First-principles data

Compound & Space group & Functional & Drude plasma frequency [eV] & RMS Fermi velocity [×10⁵ m/s] & λ × ρ_0 [×10⁻¹⁶ Ω m²] & Lowest Drude plasma frequency [eV] & ħω_p (max) [eV] & ρ_0λ along the best axis [×10⁻¹⁶ Ω m²] \\
\hline
Y2HfIr4Si3 & P-4m2 & r2SCAN & 3.18 & 4.36 & 21.9 & 2.56 & 3.45 & 18.4 \\